{"formula": "CrB-type YSi", "sg": "Cmcm", "case": "+2.4% biaxial strain in the (100) plane, other dimensions held", "xc": "GGA-PBE", "near-Fermi-level density of states (DOS, window half-width ≈ 0.2 eV) [states/eV per atom]": 0.570, "⟨vF⟩ [10⁵ m/s]": 4.155, "E(ε) − E(0) [meV per atom]": 15.66, "mean in-plane normal stress in the tension-positive convention [GPa]": 4.558}
{"formula": "B2 cobalt monosilicide", "case": "at 1.5 GPa", "xc": "WC", "near-Fermi-level density of states (DOS, window half-width ≈ 0.2 eV) [states/eV per atom]": 0.891, "⟨vF⟩ [10⁵ m/s]": 2.596, "spin polarization near the Fermi level [%]": -53.18, "largest atomic spin magnetic moment [Bohr magnetons]": 0.466}